{"formula": "NbMo3", "sg": "#166", "xc": "PET-MAD-S 1.6 (machine-learned potential)", "V/N [Å³/atom]": 16.2}